First-principles data

crystal, system, functional, remark, segregation energy from a substitutional site in bulk TiN (negative if bound) [eV]
O_N at the Σ5 (310)[001] symmetrical tilt grain boundary in B1 TiN, "N substitutional site, 2.1 Å off the boundary plane, 1 solute/0.57 nm²", r2SCAN meta-GGA, not checked against measurements, -0.63